Task: estimate the GGA-PBEsol result for orthorhombic BaCa<sub>3</sub>Be<sub>2</sub>N<sub>4</sub> (Amm2).
Answer: heat of formation -0.9 eV per atom

Task: estimate the r²SCAN result for B3 beryllium sulfide.
Answer: volume 14 Å³ per atom